DFT results

With vdW-DF3-opt2, we obtain for rhodium monoarsenide [Pnma] a DOS within ~0.4 eV of E$_{F}$ of 0.493 states/eV per atom. With LDA (VWN), we obtain for SrPdAl$_{3}$ [Fmm2] a DOS within ~0.4 eV of E$_{F}$ of 0.468 states/eV per atom. With rMS-RPBEl, we obtain for La2GaAl2Ge [Amm2] a DOS within ~0.4 eV of E$_{F}$ of 0.465 states/eV per atom. Calculations on HfNbTiN$_{3}$ [P312] with HISS yield a DOS within ~0.4 eV of E$_{F}$ of 0.380 states/eV per atom. Calculations on Sc3Os2Au [P4/mmm] with HSEsol yield a DOS within ~0.4 eV of E$_{F}$ of 0.301 states/eV per atom. Calculations on LaScN2 [R3m, #160] (using the YScN2 cell parameters) with r2SCAN yield a DOS within ~0.4 eV of E$_{F}$ of 0.160 states/eV per atom. Calculations on CuBi$_{2}$CrO$_{6}$ [C2/m] with LDA+U (remark: doubtful) yield a DOS within ~0.4 eV of E$_{F}$ of 0.246 states/eV per atom, a spin polarisation in the vicinity of the Fermi level of 82.00 % and a largest local spin magnetic moment μ$_{spin}$ of 2.301 Bohr magnetons. Calculations on Hf$_{2}$SnBiSb$_{2}$ [Cm] with PBEsol yield a DOS within ~0.4 eV of E$_{F}$ of 0.381 states/eV per atom, a G$_{VRH}$ of 45.49 GPa, an isotropic Young's modulus in the Voigt–Reuss–Hill (VRH) scheme of 117.3 GPa, a highest Gamma-point phonon wavenumber of the calculated cell of 206.3 cm-1, a mixing enthalpy with respect to P$\bar{4}$m2 Hf$_{2}$SnSb$_{3}$ and P$\bar{4}$m2 Hf$_{2}$SnBi$_{3}$ of 16.13 meV atom⁻¹ and a Hill-averaged Poisson ratio of 0.290.